Simulation summary

Task: estimate the PBEsol, with the gap widened to HSE06's result for rhombohedral Pb2TeI2 in R-3m, No. 166 (carriers: electrons).
Answer: electronic permittivity with the gap widened to HSE06's 9.0 and static permittivity with the gap widened to HSE06's 42.7

Task: estimate the PBEsol, with the gap widened to HSE06's result for rock salt ZnO (carriers: electrons).
Answer: electronic permittivity with the gap widened to HSE06's 4.6 and static permittivity with the gap widened to HSE06's 27.2

Q: What does PBEsol, with the gap widened to HSE06's give for NaNbS2 in P63/mmc (carriers: electrons)?
A: The electronic permittivity with the gap widened to HSE06's is 9.7 and the static permittivity with the gap widened to HSE06's is 11.3.

Q: What does PBEsol, with the gap widened to HSE06's give for tetragonal Ca4CdO5 in I4/m, No. 87 (carriers: electrons)?
A: The electronic permittivity with the gap widened to HSE06's is 3.8 and the static permittivity with the gap widened to HSE06's is 16.8.

Task: estimate the PBEsol, with the gap widened to HSE06's result for Mg2RuH6 in Fm-3m.
Answer: electronic permittivity with the gap widened to HSE06's 4.7 and static permittivity with the gap widened to HSE06's 17.2

Task: estimate the PBEsol, with the gap widened to HSE06's result for CsCl-type CsH in Pm-3m (carriers: holes).
Answer: electronic permittivity with the gap widened to HSE06's 3.3 and static permittivity with the gap widened to HSE06's 16.4

Q: What does PBEsol, with the gap widened to HSE06's give for tetragonal K2HgO2 in I4/mmm, No. 139 (carriers: holes)?
A: The electronic permittivity with the gap widened to HSE06's is 2.9 and the static permittivity with the gap widened to HSE06's is 6.2.

Q: What does PBEsol, with the gap widened to HSE06's give for orthorhombic NaLi2H3 in Cmc2_1, No. 36 (carriers: holes)?
A: The electronic permittivity with the gap widened to HSE06's is 2.9 and the static permittivity with the gap widened to HSE06's is 6.2.